Computed values

HSE06 on r²SCAN geometries gives an In atom (bonded to 6 O; 3.40 Å from the defect) at interstitial H (charge +1; as a hydroxyl; nearest metals Ga at 2.5 Å, Zn at 2.7 Å, In at 2.9 Å, Ga at 3.0 Å and In at 3.0 Å) in low-density non-crystalline InGaZnO4 (mass density 5.24 g/cm³) (remark: such values missed their lab check, which had only other elements; a learned potential made the glass) a quadrupole coupling C_Q of ¹¹⁵In of 332 MHz.